Simulation summary

| Compound | Method | Remark | ETS − EIS, with the adsorbed reactant as initial state [eV] |
|---|---|---|---|
| Ru(cyclo-CH2CHCHCHCHCH)(C6H6)* → Ru(C6H6)* + cyclo-CH2CHCHCHCHCH* on Ru(10-15) | RPBE//rev-vdW-DF2 | - | 0.25 |
| BHOH* → BH* + OH* on Mo(111) | r2SCAN+rVV10//rev-vdW-DF2 | the same calculation in rev-vdW-DF2 missed its lab check | 0.48 |